Calculated properties

HISS gives a substitutional nitrogen impurity (N_O) in low-density (5.24 g cm⁻³) amorphous InGaZnO4 (at an O site originally bonded to Ga at 1.87 Å, In at 2.11 Å, In at 2.15 Å) (remark: a learned potential made the glass; not checked against measurements, and a related check on crystals missed; a single hole may be bound too weakly; one site in one model) an effective electron–electron correlation energy U of -0.23 eV.
r²SCAN predicts that interstitial H near the interface of amorphous SiO2 on amorphous InGaZnO4 (1.9 Å into the amorphous InGaZnO4 from interface 2, bonded to 1 O at charge +1, bonded to 1 O at charge -1) (remark: one site in one model; the H stays a proton, with its electrons on the stack's own atoms; the same calculation in HSE06 missed its lab check) has a U_eff = E(q+1) + E(q−1) − 2E(q) at q = 0 of -1.90 eV.
TASK gives H_i near the a-HfO2/a-SiO2 interface (4.0 Å into the amorphous HfO2 from interface 2, bonded to 1 O at charge +1, bonded to 3 Hf at charge -1) (remark: one site in one model; the H stays a proton, with its electrons on the stack's own atoms; not converged with the cell's size; its depth differs with its charge; the same calculation in HSE06 missed its lab check) a U_eff = E(q+1) + E(q−1) − 2E(q) at q = 0 of -2.30 eV.
HISS predicts that a Si dangling bond (backed by three Si) near the interface of SiO2 on Si(001) (0.8 Å into the Si from interface 2) (remark: one site in one model; the same calculation in HSE06 failed its lab check) has a U_eff = E(q+1) + E(q−1) − 2E(q) at q = 0 of 1.18 eV.
HISS predicts that H_i near the Si3N4/Al0.25Ga0.75N interface, both polar faces of Al0.25Ga0.75N (1.7 Å into the amorphous Si3N4 from interface 1, the metal face, (0001), of Al0.25Ga0.75N against Si3N4, bonded to 1 N at charge +1, bonded to 1 Ga at charge -1) (remark: one site in one model; the defect moves or rebonds away from this site; the H stays a proton, with its electrons on the stack's own atoms; the same calculation in HSE06 missed its lab check) has a U_eff = E(q+1) + E(q−1) − 2E(q) at q = 0 of -0.86 eV.
DD-PBE0 predicts that O interstitial defect in amorphous Ga2O3 (at a site where it rests at charge 0 as a peroxide ion, with O bonded to Ga at 1.92 Å, Ga at 2.08 Å, and O bonded to Ga at 1.89 Å, Ga at 2.10 Å) (remark: a learned potential made the glass; not checked against measurements, and a related check on crystals missed; a single hole may be bound too weakly; one site in one model; includes a lasting rearrangement of the glass) has an effective electron–electron correlation energy U of -0.52 eV.
HISS gives the peroxide state of self-trapped holes (charge +2) in amorphous In-Ga oxide with cation ratio In:Ga = 2:1 (on atoms within a few Å of an O site at the top of the valence band, originally bonded to Ga at 1.94 Å, In at 2.14 Å, In at 2.14 Å) (remark: a learned potential made the glass; not checked against measurements, and a related check on crystals missed; a single hole may be bound too weakly; one site in one model) an effective electron–electron correlation energy U of -0.94 eV.
HSE06 (relaxed in HSE06) predicts that substitutional N on the O site in amorphous In-Zn-O (In:Zn = 1:1) (at an O site originally bonded to Zn at 1.97 Å, Zn at 1.98 Å, Zn at 2.02 Å, In at 2.21 Å) (remark: a learned potential made the glass; not checked against measurements, and a related check on crystals missed; one site in one model) has an effective electron–electron correlation energy U of -0.19 eV.
HSE predicts that Si3N4/Si(111) interface with a nearby nitrogen vacancy (2.2 Å into the amorphous Si3N4 from interface 2, at a site bonded to 3 Si) (remark: one site in one model; this method missed its lab check) has a U_eff = E(q+1) + E(q−1) − 2E(q) at q = 0 of -1.40 eV.
HISS predicts that an O vacancy near the SiO2/4H-SiC(1-100) interface (2.6 Å into the amorphous SiO2 from interface 2, at a site bonded to 2 Si) (remark: one site in one model; the same calculation in HSE06 missed its lab check) has a U_eff = E(q+1) + E(q−1) − 2E(q) at q = +1 of -0.74 eV.
DD-PBE0 predicts that an interstitial O2 in amorphous InGaZnO_x (In:Ga:Zn = 1:3:2) (mean over sites beside voids) (remark: a learned potential made the glass; not checked against measurements, and a related check on crystals missed) has an effective electron–electron correlation energy U of 0.14 eV.
DD-PBE0 predicts that O interstitial in amorphous In-Ga-Zn-O (In:Ga:Zn = 3:1:1) (at a site where it rests at charge 0 as a peroxide ion, with O bonded to In at 2.23 Å, In at 2.26 Å, and O bonded to In at 2.08 Å, Ga at 2.14 Å) (remark: a learned potential made the glass; not checked against measurements, and a related check on crystals missed; a single hole may be bound too weakly; one site in one model) has an effective electron–electron correlation energy U of -1.08 eV.
HSE gives interstitial hydrogen near the interface of SiO2 with Si0.75Ge0.25(001) pseudomorphically strained to Si (6.8 Å into the Si0.75Ge0.25 from interface 2, bonded to 1 Ge + 1 Si at charge +1, bonded to 1 Si at charge -1) (remark: one site in one model; its depth differs with its charge; this method missed its lab check) a U_eff = E(q+1) + E(q−1) − 2E(q) at q = 0 of -0.37 eV.
HISS predicts that an O vacancy near the interface of HfO2 on Si(001) (3.2 Å into the amorphous HfO2 from interface 2, the lower (001) face of Si against HfO2, at a site bonded to 3 Hf) (remark: one site in one model; not converged with the cell's size; a lower structure may be missing; the same calculation in HSE06 missed its lab check) has a U_eff = E(q+1) + E(q−1) − 2E(q) at q = +1 of 0.84 eV.
HISS gives O_i near the a-Al2O3/a-InGaZnO4 interface (5.3 Å into the amorphous InGaZnO4 from interface 2, bonded to 1 Ga + 1 O + 1 Zn at charge +2, bonded to 1 Ga + 2 In at charge -2) (remark: one site in one model; not converged with the cell's size; its depth differs with its charge; the same calculation in HSE06 missed its lab check) a U_eff = E(q+1) + E(q−1) − 2E(q) at q = -1 of -0.81 eV.
DD-PBE0 gives O interstitial in amorphous In-Ga-Zn-O (In:Ga:Zn = 10:1:1) (at a site where it rests at charge 0 as a peroxide ion, with O bonded to Ga at 1.87 Å, In at 2.24 Å, and O bonded to In at 2.21 Å, In at 2.30 Å) (remark: a learned potential made the glass; not checked against measurements, and a related check on crystals missed; a single hole may be bound too weakly; one site in one model) an effective electron–electron correlation energy U of -1.45 eV.
HSE predicts that N on O's site in amorphous In-Ga oxide (In:Ga = 1:2) (mean over 4 sites with 2 In + 1 Ga around the replaced O) (remark: a learned potential made the glass; not checked against measurements, and a related check on crystals missed; a single hole may be bound too weakly) has an effective electron–electron correlation energy U of 0.23 eV.
HSE06 (relaxed in HSE06) gives N on O's site in amorphous In-Ga-Zn oxide (In:Ga:Zn = 3:2:1) (at an O site originally bonded to In at 2.08 Å, In at 2.13 Å, In at 2.27 Å) (remark: a learned potential made the glass; not checked against measurements, and a related check on crystals missed; one site in one model) an effective electron–electron correlation energy U of -0.46 eV.
TASK predicts that H_i near the a-Al2O3/a-SiO2 interface (0.3 Å into the amorphous SiO2 from interface 2, bonded to 1 O at charge +1, bonded to 1 Al at charge -1) (remark: one site in one model; a lower state of another sort isn't counted; the H stays a proton, with its electrons on the stack's own atoms; its depth differs with its charge; the same calculation in HSE06 missed its lab check) has a U_eff = E(q+1) + E(q−1) − 2E(q) at q = 0 of -2.22 eV.
r²SCAN gives nitrogen incorporated in place of oxygen in an amorphous oxide of In, Ga and Zn in the atomic ratio 1:1:2 (at an O site originally bonded to Ga at 1.88 Å, Zn at 2.02 Å, Zn at 2.07 Å, Zn at 2.08 Å) (remark: a learned potential made the glass; not checked against measurements, and a related check on crystals missed; a single hole may be bound too weakly; one site in one model; may include the glass's own relaxation; includes a lasting rearrangement of the glass; the holes would rather be in the valence band) an effective electron–electron correlation energy U of 0.41 eV.
HSE predicts that threefold-coordinated Si atom bonded to two Si and one O, close to the HfSiO4/Si(001) interface (0.7 Å into the Si from interface 1, the upper (001) face of Si against HfSiO4) (remark: one site in one model; this method failed its lab check) has a U_eff = E(q+1) + E(q−1) − 2E(q) at q = 0 of 0.70 eV.
DD-PBE0 predicts that interstitial O2 in a-In2O3 (at a site beside a void where it rests at charge 0 as a triplet O2 molecule, with O bonded to no metal, and O bonded to no metal) (remark: a learned potential made the glass; not checked against measurements, and a related check on crystals missed; one site in one model) has an effective electron–electron correlation energy U of 0.62 eV.
HSE predicts that O vacancy near the amorphous HfO2/amorphous Al2O3 interface (1.9 Å into the amorphous Al2O3 from interface 2, at a site bonded to 3 Al + 1 Hf) (remark: one site in one model; a nearby site is lower; a lower state of another sort isn't counted; not converged with the cell's size; a lower structure may be missing; this method missed its lab check) has a U_eff = E(q+1) + E(q−1) − 2E(q) at q = +1 of -1.40 eV.
HSE predicts that an interstitial O2 in amorphous InGaZnO_x (In:Ga:Zn = 5:1:6) (at a site beside a void where it rests at charge 0 as a triplet O2 molecule, with O bonded to no metal, and O bonded to In at 2.60 Å) (remark: a learned potential made the glass; not checked against measurements, and a related check on crystals missed; one site in one model) has an effective electron–electron correlation energy U of 0.47 eV.